Simulation summary

cubic AlV2O4 by DFT-r2SCAN → formation enthalpy -2.83 eV/atom
Mg2MnPd6 (P42/mnm) by DFT-r2SCAN → formation enthalpy -0.52 eV/atom
Ba3PdAs2 (R-3m) by DFT-r2SCAN → formation enthalpy -1.17 eV/atom
C2S2F4 (Pbca) by HSE06+D3 → formation enthalpy -0.97 eV/atom
hexagonal antiperovskite Ba3SbN (P63/mmc) by r2SCAN+rVV10 → formation enthalpy -1.13 eV/atom
(SF6)7(AsF6) (Im-3m) by rev-vdW-DF2 → formation enthalpy -1.77 eV/atom
L10 MnGa by DFT-r2SCAN → formation enthalpy -0.23 eV/atom
RbBa7Sr8O16 (C2/m) by r2SCAN0 → formation enthalpy -2.68 eV/atom
FeIrO4 (Cmmm) by DFT-r2SCAN → formation enthalpy -1.19 eV/atom
Th3RuTe2 (C2/m) by r2SCAN+rVV10 → formation enthalpy -1.09 eV/atom
Ba3Ag4Bi4 (Immm) by r2SCAN+rVV10 → formation enthalpy -0.64 eV/atom
AuSbN2 (I-42d) by DFT-r2SCAN → formation enthalpy 0.89 eV/atom